{"formula": "OsZnSi", "sg": "Fdd2", "xc": "DFT-r2SCAN", "formation energy [eV/atom]": -0.18}
{"formula": "AgPt8", "sg": "P-31m", "xc": "DFT-r2SCAN", "calculated band gap [eV]": 0.00}
{"formula": "Nb16Ca6TlRbO32", "sg": "P1", "xc": "DFT-PBEsol", "shear modulus [GPa]": 60, "Young's modulus [GPa]": 157}
{"formula": "Hf3NiS6", "sg": "R3", "xc": "DFT-r2SCAN", "calculated band gap [eV]": 0.64}